DFT results

| formula | space group | functional | volume per atom [Å3/atom] |
|---|---|---|---|
| Ag6Rh | I4/mmm | PET-OMat-S (machine-learned potential) | 17.2 |